{"formula": "C5 Ge1 Si4", "sg": "Imm2", "xc": "DFT-PBEsol", "volume [Å³ per atom]": 10.6}